First-principles data

| crystal | system | method | remark | qB(reacting Pt, TS) from Bader charge analysis [e] | qB(reacting O, TS) from Bader charge analysis [e] | qB(reacting Mo, TS) from Bader charge analysis [e] | qB(reacting Cl, TS) from Bader charge analysis [e] |
|---|---|---|---|---|---|---|---|
| Pt(111) (clean surface) | reaction [C2H3O2]* + MoCl5 → Cl* + [C2H3O2]MoCl4* at a full inhibitor layer of acetic acid (bound by AcOH → C2H3O2* + ½ H2; 7.2 per nm²), 1.67 nm² cell | r²SCAN+rVV10 | an unconfirmed saddle | 0.07 | -1.19 | 2.15 | -0.51 |